Calculations on La3In2 (Immm) with rMS-RPBEl yield a calculated band-gap energy of 0.00 eV.
Calculations on BeHgS2 (R3m) with HSE06 yield a calculated band-gap energy of 1.87 eV.
With HSE12, we obtain for HfZrAg (100) (P4/nmm) (7.7 Å film) a calculated band-gap energy of 0.00 eV.
With HSE06, we obtain for the (110) surface of ScPdIn2 (C2/m) (6.7 Å film) a calculated band-gap energy of 0.00 eV.
Calculations on AuAg2Sn (I-4m2) with HSE06 yield a calculated band-gap energy of 0.00 eV.
With r2SCAN, we obtain for NiCu3Ag3Zn (Amm2) a calculated band-gap energy of 0.00 eV.
With SG4, we obtain for a (100) surface slab of AuCu2Zn (about 8 Å thick, with Ag for the outermost Au) a calculated band-gap energy of 0.00 eV.
Calculations on Ta6Nb5 (100) (C2/m) (11.7 Å film) with HSE06 yield a calculated band-gap energy of 0.00 eV.